- decomposition of surface-bound CHCO to surface-bound CHC and oxygen adatom on Ru(10-11): RPBE//rev-vdW-DF2 reaction barrier measured from the adsorbed reactant 0.79 eV